Calculated properties

ordered Sc$_{0.625}$Al$_{0.375}$N (P$\bar{6}$m2, no. 187) by WC (remark: doubtful: it includes the strain energy of another functional's geometry) -> formation energy from the elements -1.6 eV per atom